Calculated properties

Q: What does DFT-PBE give for tetragonal CdIBr (space group P4/nmm) (on the lattice of PbIBr)?
A: The average nearest-neighbour interatomic distance is 3.318 Å and the average of the 8 shortest interatomic distances from the Cd site is 3.339 Å.